When a C atom (bonded to 3 H and C) of intact adsorbed EtSH on Mo(110), with half a layer of O in threefold hollows (2×1) (coverage 0.89 per nm²) is calculated with PBEsol ΔSCF on r²SCAN+rVV10 geometries (remark: its lab check passed, but had no case like this; at best metastable, as a reacted form is lower; the hole is probably overscreened in this small cell), the core-level C 1s binding energy (from the Fermi level, calibrated to one measured line) is 285.34 eV.
When an O vacancy (charge +1; the missing O was bonded to 1 In, 1 Ga and 2 Zn; nearest metals Zn at 2.1 Å, Zn at 2.1 Å, In at 2.5 Å, Ga at 2.9 Å and Ga at 3.2 Å) in a-InGaZnO (In:Ga:Zn = 3:1:2) is calculated with r2SCAN (remark: not checked against measurements; a learned potential made the glass; it may ionize in a larger cell; this form is never the stable one in HSE06), the standard deviation of the whole ESR pattern from In, Ga and H hyperfine splittings is 44.5 mT, the standard deviation of the whole ESR pattern from In, Ga and H hyperfine splittings (without the nucleus that adds most) is 37.8 mT and the participation ratio of the spin (as a share of a cell of about 170 atoms) is 0.093.
We ran ωB97M(2)//PBE0-D3(BJ) on the gas-phase reaction SnCp2 + H2O → SnCp(OH) + CpH (remark: not checked against measurements) and found that its reaction enthalpy at 298 K is 27.7 kJ/mol.
When an O vacancy with extra NH, near the a-Al₂O₃/a-InGa₃Zn₂O₈ interface (distance from interface 1 into the amorphous Al₂O₃: 0.7 Å) is calculated with HISS (remark: one site in one model; a metastable level in HSE06; the glass itself may hold the carrier; includes a wider rearrangement of the stack; the same calculation in HSE06 missed its lab check), the transition level above valence band of amorphous InGa3Zn2O8 (+2/+1) is 2.94 eV and the transition level above valence band of amorphous InGa3Zn2O8 (+1/0) is 0.89 eV.
When interstitial molecular N₂ in amorphous indium zinc oxide (In:Zn = 1:3) (charge 0, as an N2 molecule, with N bonded to Zn at 2.27 Å, and N bonded to no metal) is calculated with r2SCAN (remark: a learned potential made the glass), the N-N bond length is 1.099 Å, the highest harmonic wavenumber of the defect's atoms, with the host held is 2322 cm-1 and the mean Bader charge of that N is -0.07 e.
We ran optB88-vdW on rev-vdW-DF2 geometries on an ordered monolayer of the thiol C2H6S (R-SH → RS* + ½ H2, R = ethyl) on bare Ni(111) substrate (5.5 molecules per square nanometre, with 2 in the computational cell) (remark: this kind of calculation missed its lab check; such changes were mostly too negative; noisy by about 0.05 eV) and found that its change in work function on coating is -1.67 eV.
We ran r²SCAN with half a core hole on an O atom (neighbours Ga at 1.82 Å (which has 4 O), Zn at 1.91 Å (4 O), In at 2.27 Å (6 O); 1.47 Å from the defect) at an O vacancy (charge +2; the missing O was bonded to 1 In and 2 Ga; nearest metals Ga at 1.9 Å, Ga at 2.2 Å, In at 2.3 Å, Zn at 2.8 Å and Zn at 2.9 Å) in non-crystalline InGaZnO₄ (1 eV line broadening, absolute energy scale set by the measured peak of ZnO) (remark: such values missed their lab check; a learned potential made the glass) and found that its onset of the O K-edge absorption (where the cross-section reaches 0.25 Mb) is 531.75 eV, its centroid of the O K-edge absorption (over 528 to 548 eV) is 538.60 eV, its peak energy of the O K-edge absorption (1st of 3 peaks) is 534.4 eV, its peak energy of the O K-edge absorption (2nd of 3 peaks) is 537.2 eV and its peak energy of the O K-edge absorption (3rd of 3 peaks) is 540.8 eV.
When W(110) with adsorbed BO is calculated with rev-vdW-DF2, the shortest bond from adsorbate B to surface W is 2.11 Å, the shortest bond from adsorbate O to surface W is 2.24 Å and the B-O bond length within the adsorbate is 1.34 Å.
We ran r²SCAN+rVV10 on MoO₂Cl₂ on the bare RuAl(110) surface (associative (non-dissociative) adsorption at 1.00 nm⁻²) (remark: partly dissociated, with a bond stretched by over 18%; at best metastable, as a reacted form is lower in r2SCAN+rVV10) and found that its deformation energy of the surface is 0.59 eV, its deformation energy of the adsorbate is 5.01 eV, its interaction energy of the deformed adsorbate and surface is -8.85 eV, its nonlocal dispersion term of the adsorption energy is -0.61 eV, its zero-point energy change on adsorption is 0.01 eV and its highest harmonic wavenumber of the adsorbate is 989 cm-1.
We ran LDA on tetragonal (P42/nmc) HfO2 with Ba on 3.12% of the cation sites and compensating vacancies on 1.56% of the O sites (clamped to the polar phase's (111) plane at 0% biaxial strain, in its own lowest orientation, one quasi-random Hf31BaO63 cell) (remark: not checked against measurements; the tetragonal cell is distorted, and is tetragonal only on average) and found that its shortest edge of the pseudocubic cell is 5.046 Å, its middle edge of the pseudocubic cell is 5.052 Å and its longest edge of the pseudocubic cell is 5.069 Å.
We ran HSE06-D3(BJ)//r²SCAN+rVV10 on the ligand transfer F* + Al(CH3)3 → CH3* + AlF(CH3)2, which hands CH3 to a top La atom (originally bonded to 9 F) on (0001) facet of LaF₃ (lateral cell area of 1.33 nm²) (remark: not checked against measurements; the ligand ends on another atom) and found that its reaction energy (from the separated reactants to the separated products) is 0.84 eV and its desorption energy of the gaseous product is 1.24 eV.
When the reaction Ru(C6H6)(chd) → C12H13Ru* + H* (by C-H scission; Ru(C6H6)(chd) = (benzene)(1,3-cyclohexadiene)ruthenium) at a full inhibitor layer of acetylacetone (enol) (bound by Hacac → C5H7O2* + ½ H2; 2.5 per nm²), less one molecule per cell, on clean ruthenium (0001) surface (lateral cell area: 1.57 nm²) is calculated with optB88-vdW//r²SCAN+rVV10 (remark: not checked against measurements; a spectator ligand has slipped on or left its metal), the transition-state energy (relative to the separated reactants) is 0.04 eV, the activation barrier (from the adsorbed state) is 1.03 eV and the shift of the transition-state energy by the inhibitor (inhibited less uninhibited surface, each at its best site) is 2.50 eV.
We ran unimolecular rate theory on PBE0-D3(BJ) on gaseous TiF3 (partial pressure 10 Pa in 100 Pa of N₂) (remark: the same calculation in ωB97M-V missed its lab check on main-group rates) and found that its log10 of an upper bound on the total one-step unimolecular decomposition rate in s⁻¹ (100 °C) is -69.2, its log10 of an upper bound on the total one-step unimolecular decomposition rate in s⁻¹ (200 °C) is -51.7, its log10 of an upper bound on the total one-step unimolecular decomposition rate in s⁻¹ (300 °C) is -40.4 and its log10 of an upper bound on the total one-step unimolecular decomposition rate in s⁻¹ (400 °C) is -32.5.
We ran HSE06 on r²SCAN geometries on a Zn atom (bonded to 4 O; to 3 O without the defect; 3.68 Å from the defect) at interstitial H (charge +1; as a hydroxyl; nearest metals Ga at 2.4 Å, Zn at 2.4 Å, Zn at 2.6 Å, Ga at 3.2 Å and Zn at 3.4 Å) in a-InGaZnO (In:Ga:Zn = 1:3:6) (remark: such values missed their lab check; a learned potential made the glass) and found that its quadrupole coupling C_Q of ⁶⁷Zn is 37.0 MHz.
When an In atom (bonded to 6 O; 3.80 Å from the defect) at an O vacancy (charge 0; the missing O was bonded to 4 Zn; nearest metals Zn at 1.5 Å, Zn at 1.8 Å, Zn at 2.0 Å, Zn at 2.4 Å and Zn at 3.2 Å) in amorphous In-Zn mixed oxide with a molar In-to-Zn ratio of 1:5 is calculated with LAK on r²SCAN geometries (remark: such values missed their lab check, which had only other elements; a learned potential made the glass), the quadrupole coupling C_Q of ¹¹⁵In is -181 MHz.
When a free-standing 1.79 nm thick (100) film of Al [Fm-3m] (9 atomic layers, 300 K, current along [011]) is calculated with PBEsol on rescaled r²SCAN geometries (remark: not checked against measurements), the ballistic conductance per width (Fermi level shifted by -0.2 eV) is 31.2 G₀/nm, the ballistic conductance per width (Fermi level shifted by -0.1 eV) is 31.7 G₀/nm, the ballistic conductance per width (Fermi level shifted by +0.1 eV) is 33.4 G₀/nm and the ballistic conductance per width (Fermi level shifted by +0.2 eV) is 34.0 G₀/nm.